Q: What does AM05 give for S substituting for Ge (site 5 of 5) in SiGe (Cm) (1 in 15) (remark: doubtful: it includes the strain energy of another functional's geometry)?
A: The substitution energy is 1.4 eV.

Task: estimate the DFT (LDA) result for magnesium at the lithium position in B1 LiCl (1/16 substitution) (remark: doubtful: it includes the strain energy of another functional's geometry).
Answer: substitution energy 3.2 eV

Task: estimate the DFT-PBEsol result for indium at the zinc position in Be3 O3 Se1 Zn1 (No. 6) (1/4 substitution).
Answer: substitution energy 1.4 eV

Q: What does MACE-MPA-0 (machine-learned potential) give for Pd substituting for Ni in PtNiSi2 (Pmc21) (1 in 8)?
A: The substitution energy is 0.0 eV.

Task: estimate the DFT (r2SCAN) result for indium at the zirconium position in O6 Sn2 Ti1 Zr1 (No. 160) (1/4 substitution) (remark: doubtful: it includes the strain energy of another functional's geometry).
Answer: substitution energy 6.6 eV

Task: estimate the PET-OMat-S (machine-learned potential) result for magnesium at the copper position in delafossite YCuO₂ (No. 166) (1/7 substitution).
Answer: substitution energy -1.5 eV

Q: What does SevenNet-0 (machine-learned potential) give for chlorine at the nitrogen position in WC-type NbN (No. 187) (1/18 substitution)?
A: The substitution energy is 3.3 eV.

Task: estimate the DFT (LDA) result for arsenic at the tellurium position (next to 3 Mo) in Mo1 Te4 W1 (No. 187) (1/16 substitution) (remark: doubtful: it includes the strain energy of another functional's geometry).
Answer: substitution energy 0.7 eV

Task: estimate the DFT-PBE result for O substituting for N in Li4NF (I41/a) (1 in 8) (remark: doubtful: it includes the strain energy of another functional's geometry).
Answer: substitution energy -2.3 eV

Task: estimate the DFT-PBEsol result for zinc at the silver position in rock-salt AgBr (No. 225) (1/16 substitution).
Answer: substitution energy 0.2 eV

Task: estimate the r²SCAN+rVV10 result for P substituting for O in scheelite-type PbWO4 (I41/a) (1 in 16) (remark: doubtful: it includes the strain energy of another functional's geometry).
Answer: substitution energy 5.9 eV

Task: estimate the PET-MAD-S 1.6 (machine-learned potential) result for phosphorus at the carbon position (site 2 of 3) in C3 W2 Zr2 (No. 160) (1/12 substitution).
Answer: substitution energy 0.8 eV